First-principles data

Ac3UO7 (space group Cmcm) by derived from a search for surface states (r2SCAN) -> semilocal Eg(surface)/Eg(bulk) 47 %
Hf1 N4 Zr2 (space group Pnma) by derived from a search for surface states (r2SCAN) (remark: may differ on a face or cut of like energy) -> semilocal Eg(surface)/Eg(bulk) 100 %